According to PET-OMat-S (machine-learned potential), orthorhombic Mg2PtPd3 (Cmmm, no. 65) has a bulk modulus of 121 GPa. According to MACE-MPA-0 (machine-learned potential), rhombohedral BaCuGe2 (R-3m, no. 166) has a bulk modulus of 50 GPa. According to SevenNet-0 (machine-learned potential), trigonal Y3Zn2Ga (P-3m1, no. 164) has a bulk modulus of 63 GPa. At the PET-OMat-S (machine-learned potential) level, trigonal Hf3C2N (P-3m1, no. 164) shows a bulk modulus of 242 GPa.